First-principles data

formula, case, functional, remark, equilibrium trap charge state with the Fermi level at Ev of GaN [e], "q(EF = E_CBM), GaN [e]"
interface-adjacent H interstitial in the HfO2/GaN(0001) heterostructure, "0.1 Å into the GaN from interface 2, the N face, (000-1), of GaN against HfO2, bonded to 1 N at charge +1, bonded to 2 Hf at charge -1", TASK, one site in one model; shallow levels aren't counted, 1, -1
"nitrogen dangling bond with two Si neighbours and one Ga neighbour plus an added F atom, near the interface of Si3N4 grown on the polar faces of GaN", "1.1 Å into the amorphous Si3N4 from interface 1, the Ga face, (0001), of GaN against Si3N4", HISS, one site in one model; shallow levels aren't counted; a lower structure may be missing; the passivant doesn't stay bonded at the defect; the defect moves or rebonds away from this site; a nearby site is lower; a lower state of another sort isn't counted; the carrier is trapped on other atoms nearby, 1, -2
interface-adjacent O interstitial in the Al2SiO5/GaN(0001) heterostructure, "3.1 Å into the amorphous Al2SiO5 from interface 2, the N face, (000-1), of GaN against Al2SiO5, bonded to 1 Al + 1 O at charge +1, bonded to 1 Al + 1 Si at charge -2", DFT-HSE06, one site in one model; shallow levels aren't counted; includes a wider rearrangement of the stack; the defect moves or rebonds away from this site, 1, -2
O on N's site with added H near the interface of Al2O3 on GaN(0001), "4.1 Å into the GaN from interface 1, the Ga face, (0001), of GaN against Al2O3", TASK, one site in one model; shallow levels aren't counted; the passivant doesn't stay bonded at the defect; its depth differs with its charge, 2, 0.00